* Y4Al4O11 [P1]: r2SCAN+rVV10 shear modulus 116 GPa, Young's modulus 288 GPa
* intermetallic HfZnAl2 [P4/mmm]: r2SCAN+rVV10 ratio of the second-greatest to the greatest of the three principal plasma energies 0.94, share of sunlight that a flat surface absorbs 45 %, transmittance of daylight through a film 10 nm thick 18 %, plasmonic quality −ε1/ε2 at 633 nm 0.00, reflectance at 633 nm 50 %, contrast of the reflectance between polarisations at 633 nm 3 points
* Mg2InAsN4 [Pmn21]: r2SCAN meta-GGA shear modulus 74 GPa, Young's modulus 190 GPa
* SnSbTe3 [R3m]: r2SCAN+rVV10 formation energy -0.17 eV per atom
* YAl2 [Fd-3m], (110) surface: r2SCAN meta-GGA surface energy 1.42 J/m²
* intermetallic SrCd2In [Amm2], (1 1 3) face: r2SCAN meta-GGA surface energy 0.69 J/m²
* Sc5SbTe4 [I4/m]: vdW-DF3-opt2 volume 24.9 Å³ per atom
* BaAg2GeS4 [I-42m], (0 0 1) face: r2SCAN meta-GGA (remark: may be polar) surface energy 0.73 J/m²
* Ru2B3 (ruthenium boride) [P6_3/mmc], (10-13) face: r2SCAN meta-GGA surface energy 2.88 J/m²
* ScHf3 [Cmcm], (221) surface: r2SCAN meta-GGA surface energy 1.84 J/m²
* Sc3CuGa2 [P-3m1]: r2SCAN meta-GGA net magnetic moment 0.00 μB per atom
* Th4SiAs3 [P2/c]: r2SCAN+rVV10 formation energy -1.41 eV per atom
* Ca3Ga2P4 [C2/c], start: r²SCAN: GW (G0W0@r2SCAN) calculated band gap 2.01 eV
* K2AgSb [Cmcm]: phonons at Γ and the response to a field (r2SCAN) static permittivity, as AMSET was given it 10.7, polar phonon's effective energy 15 meV
* Sb3O3S [R-3]: r2SCAN meta-GGA formation energy -0.90 eV per atom
* Ca3ZnTe4 (calcium zinc telluride) [P-43m]: r2SCAN+rVV10 density 3.67 g/cm³, energy above competing phases 305 meV/atom, cohesive energy 3.57 eV/atom
* Na2CuO2 [Immm]: r2SCAN meta-GGA bulk modulus 74 GPa
* intermetallic Li6MgIn2 [Pnnm]: r2SCAN, from the Fermi surface mean plasma frequency 4.77 eV
* intermetallic Ni3Al7 [Im-3m]: r2SCAN meta-GGA volume 14.3 Å³ per atom
* Na2SiS3 [Cmc2_1]: r2SCAN meta-GGA density 1.97 g/cm³, energy above competing phases 32 meV/atom, cohesive energy 3.78 eV/atom
* Sc6SbSe4 [Cmcm], (1 3 0) face: DFT (PBEsol) work function 3.28 eV
* TiRhAs (titanium rhodium arsenide) [Pnma]: DFT (PBEsol) net magnetic moment 0.00 μB per atom
* β-NbON: r2SCAN meta-GGA lattice thermal conductivity in its best direction at 300 K by the Boltzmann equation in r2SCAN 20.49 W/(m K)
* M-YTaO4: r2SCAN meta-GGA lattice thermal conductivity along a at 300 K by the Boltzmann equation in r2SCAN 6.43 W/(m K), lattice thermal conductivity along b at 300 K by the Boltzmann equation in r2SCAN 4.36 W/(m K), lattice thermal conductivity along c at 300 K by the Boltzmann equation in r2SCAN 6.34 W/(m K), free path beyond which half of the heat is carried at 300 K by the Boltzmann equation in r2SCAN 21.8 nm, mean lattice thermal conductivity with one isotope of each element at 300 K by the Boltzmann equation in r2SCAN 5.63 W/(m K), share of the heat-carrying phonons' scattering that is by four-phonon collisions at 300 K by the Boltzmann equation in r2SCAN 5.4 %